Calculations on the reaction BCl3 → BCl2* + Cl* (opening one of the surface's Si-Si bonds) on Si(100)-(2×1):Cl with one Cl per dimer atom (in-plane cell area 1.18 nm²) with r2SCAN+rVV10 yield a B–Si bond length of the newly formed bond in the product of 2.00 angstrom and a Cl–Si bond length of the newly formed bond in the product of 2.11 angstrom.